Simulation summary

When Sr$_2$BiGaO$_6$ (I4/m, tetragonal) is calculated with r2SCAN + SOC, the magnitude of the valence-band spin splitting is 0.00 meV, the coefficient α of the SOC-induced valence-band spin splitting is 0.00 eV Å, the conduction-band spin splitting is 0.00 meV and the conduction-band spin-splitting coefficient α is 0.00 eV Å.

When Ag$_3$(AsF$_6$)Br$_2$ (C2/m, monoclinic) is calculated with r2SCAN + SOC, the magnitude of the valence-band spin splitting is 0.00 meV, the coefficient α of the SOC-induced valence-band spin splitting is 0.00 eV Å, the conduction-band spin splitting is 0.00 meV and the conduction-band spin-splitting coefficient α is 0.00 eV Å.

We ran r2SCAN + SOC on CsRbCu$_2$F$_8$ (I$\bar{4}$, tetragonal) and found that its magnitude of the valence-band spin splitting is 0.00 meV and its conduction-band spin splitting is 0.00 meV.

When Sr$_2$SeO$_5$ (I4mm, tetragonal) is calculated with r2SCAN + SOC, the magnitude of the valence-band spin splitting is 0.00 meV and the conduction-band spin splitting is 0.00 meV.

When Na3Ca2PaS6 (C2/m) is calculated with r2SCAN + SOC, the magnitude of the valence-band spin splitting is 0.00 meV, the coefficient α of the SOC-induced valence-band spin splitting is 0.00 eV Å, the conduction-band spin splitting is 0.00 meV and the conduction-band spin-splitting coefficient α is 0.00 eV Å.

When KBePaS$_4$ (P2$_1$/m, monoclinic) is calculated with r2SCAN + SOC, the magnitude of the valence-band spin splitting is 0.00 meV, the coefficient α of the SOC-induced valence-band spin splitting is 0.00 eV Å, the conduction-band spin splitting is 0.00 meV and the conduction-band spin-splitting coefficient α is 0.00 eV Å.

When Rb$_2$KHg$_2$F$_7$ (I4/mmm, tetragonal) is calculated with r2SCAN + SOC, the magnitude of the valence-band spin splitting is 0.00 meV, the coefficient α of the SOC-induced valence-band spin splitting is 0.00 eV Å, the conduction-band spin splitting is 0.00 meV and the conduction-band spin-splitting coefficient α is 0.00 eV Å.

We ran r2SCAN + SOC on Ag$_2$Bi$_2$Al$_2$S$_3$Cl$_8$ (P$\bar{6}$2c, hexagonal) and found that its magnitude of the valence-band spin splitting is 0.00 meV and its conduction-band spin splitting is 0.00 meV.

When WMoO$_6$ (P2$_1$/c, monoclinic) is calculated with r2SCAN + SOC, the magnitude of the valence-band spin splitting is 0.00 meV, the coefficient α of the SOC-induced valence-band spin splitting is 0.00 eV Å, the conduction-band spin splitting is 0.00 meV and the conduction-band spin-splitting coefficient α is 0.00 eV Å.

We ran r2SCAN + SOC on NiAs-type BaO and found that its magnitude of the valence-band spin splitting is 0.00 meV, its coefficient α of the SOC-induced valence-band spin splitting is 0.00 eV Å, its conduction-band spin splitting is 0.00 meV and its conduction-band spin-splitting coefficient α is 0.00 eV Å.

We ran r2SCAN + SOC on Ac2MgSnO6 (P21/c) and found that its magnitude of the valence-band spin splitting is 0.00 meV, its coefficient α of the SOC-induced valence-band spin splitting is 0.00 eV Å, its conduction-band spin splitting is 0.00 meV and its conduction-band spin-splitting coefficient α is 0.00 eV Å.

We ran r2SCAN + SOC on C$_8$H$_{10}$Br$_2$ (C2/c, monoclinic) and found that its magnitude of the valence-band spin splitting is 0.00 meV, its coefficient α of the SOC-induced valence-band spin splitting is 0.00 eV Å, its conduction-band spin splitting is 0.00 meV and its conduction-band spin-splitting coefficient α is 0.00 eV Å.